Compound  Space group  System  Theory  Remark  Electron affinity [eV]  experimental value
monoclinic PdZr2Se6  C2/m  (100)-oriented surface, d_slab = 9.9 Å  WC  -  4.93  -
InGeS3  -  Te-for-S substitution in a sheet, with 16.7% tellurium  WC  doubtful  4.64  -
YAP (AlYO3)  -  (001)-oriented surface, d_slab = 7.7 Å  DFT-PBEsol  -  2.80  -
monoclinic ordered Sn0.5Ge0.5Se2  C2/c  2D form, 1 layer thick  DFT (LDA)  -  5.73  -
tetragonal SnHgK2Se4  I-42m  (100)-oriented surface, d_slab = 12.0 Å  DFT-r2SCAN  -  3.73  -
orthorhombic CdPb3S4  Imm2  (100)-oriented surface, d_slab = 6.1 Å  DFT-r2SCAN  -  4.33  -
BaRhBiO6  P312  (11-20) surface, 5.4 Å film  DFT-r2SCAN  -  5.74  -
monoclinic Bi4Sb2Se4Te5  Cm  2D form, 1 layer thick  HSE06+D3  doubtful  4.47  -
orthorhombic AgNaN2O4  Fdd2  (010)-oriented surface, d_slab = 8.3 Å  DFT-HSE06  -  3.11  -
triclinic RaI4  P-1  (100)-oriented surface, d_slab = 17.4 Å  DFT-r2SCAN  -  4.02  -
monoclinic V2Ga2O7  C2/m  (110)-oriented surface, d_slab = 9.7 Å  r2SCAN+rVV10  -  4.49  -
hexagonal BiPbK  P6_3mc  (10-10)-oriented surface, d_slab = 4.0 Å  DFT-PBEsol  -  3.83  -
monoclinic AlGa2ScO6  C2/c  (001)-oriented surface, d_slab = 5.2 Å  DFT-PBEsol  -  4.35  -
orthorhombic ordered AgCl0.5Br0.5  Fmm2  (010)-oriented surface, d_slab = 5.9 Å  HSEsol  -  3.63  -
ScSb3Se4Te2  -  sheet  DFT-PBEsol  doubtful  4.82  -
cubic AuBa2P  Fm-3m  (110)-oriented surface, d_slab = 11.0 Å  DFT-r2SCAN  -  2.19  -
Cs2Se  -  (010) thin film, ~10 Å thick  DFT-PBEsol  -  0.99  -
brookite TiO2  -  (010)-oriented surface, d_slab = 13.8 Å  DFT-r2SCAN  -  5.40  TiO2 (phase not stated): electron affinity 4.2 eV (approximate, solar cell photoanode)
monoclinic ordered BeHg0.5Zn0.5S2  Cm  (010)-oriented surface, d_slab = 9.2 Å  DFT-r2SCAN  -  3.61  -
tetragonal CaSiN2  I-42d  (110)-oriented surface, d_slab = 9.2 Å  HSEsol  -  1.30  -
CdHg3S2Te2  R3m  (11-20) surface, 8.7 Å film  DFT-r2SCAN  -  4.35  -
trigonal CrKS2  P-3m1  (10-10)-oriented surface, d_slab = 9.3 Å  HSE12  -  3.03  -
rock-salt NaCl  Fm-3m  (001) surface, 14.0 Å film  MS2  -  1.17  NaCl (rock salt, Fm-3m): electron affinity 0.5 eV (single crystal, from lowering of Na work function at Na colloids in NaCl, photoconductivity versus photoemission threshold)
rhombohedral ordered Mg0.5Cd0.25Zn0.25Te  R3m  (11-20)-oriented surface, d_slab = 11.2 Å  DFT-PBEsol  -  3.60  -